{"formula": "zeolitic SiO2 (IZA code STF) under 1 bar at 320 K", "case": "5% Cl2 in N2, emptied to 0.02 bar", "xc": "VASP (rev-vdW-DF2)", "working capacity [mmol/g]": 0.308}